DFT results

compound; space group; system; functional; remark; result
PbGeTi2O6; I4mm; (001) biaxial strain, ε = -1%; GGA-PBE; -; "directional harmonic mean hole mass ⟨1/m_h*⟩⁻¹ 0.870 mₑ; energy difference ΔE with respect to the unstrained lattice 1.544 meV atom⁻¹; average in-plane stress (tensile positive) -1.773 GPa"
cesium bromide; Fm-3m; with the lattice vectors of CsCl; LAK; doubtful; directional harmonic mean hole mass ⟨1/m_h*⟩⁻¹ 1.448 mₑ
MgCdZn2S4; Cm; -; GGA-PBEsol; -; directional harmonic mean hole mass ⟨1/m_h*⟩⁻¹ 0.524 mₑ
Mg6SSe5; R3; -; r²SCAN; -; "directional harmonic mean hole mass ⟨1/m_h*⟩⁻¹ 0.689 mₑ; polycrystalline shear modulus in the Voigt-Reuss-Hill approximation 17.88 GPa; E_Hill 48.03 GPa; elastic constant C11 77.02 GPa; elastic constant C12 42.28 GPa"
Ga7AlN8; Cm; under uniaxial strain of -1% in the [010] direction; GGA-PBE; -; "directional harmonic mean hole mass ⟨1/m_h*⟩⁻¹ 0.466 mₑ; energy difference ΔE with respect to the unstrained lattice 1.070 meV atom⁻¹; uniaxial stress σ (positive in tension) -2.864 GPa"
Ba2TiSnO6; P4/mmm; -; SCAN; doubtful; directional harmonic mean hole mass ⟨1/m_h*⟩⁻¹ 1.162 mₑ
GaAlN2; Pmc2_1; uniaxially strained by -3% along [010], zero transverse strain; GGA-PBEsol; -; "directional harmonic mean hole mass ⟨1/m_h*⟩⁻¹ 0.666 mₑ; energy difference ΔE with respect to the unstrained lattice 11.22 meV atom⁻¹; uniaxial stress σ (positive in tension) -11.12 GPa"
CdZnS2; P3m1; +3% biaxial strain in the (10-10) plane, other dimensions held; GGA-PBEsol; -; "directional harmonic mean hole mass ⟨1/m_h*⟩⁻¹ 0.400 mₑ; average in-plane stress (tensile positive) 4.181 GPa"